Simulation summary

r2SCAN predicts that ordered CuFeP0.5As0.5 in P4mm has a calculated band gap of 0.00 eV.

PBE0 gives ordered AlP0.5As0.5 in P3m1 a calculated band gap of 3.10 eV.